Simulation summary

According to RPBE, rhenium diffusing through bulk molybdenum (remark: the same calculation in r2SCAN missed its lab check) has a migration energy of the substitutional rhenium–molybdenum vacancy complex of 1.44 eV.